When In₂SeS₄ (C2/m) is calculated with LDA (remark: doubtful: it includes the strain energy of another functional's geometry), the energy of mixing from In2Se5 and In2S5 in the C2/m structure is -30.19 meV/atom.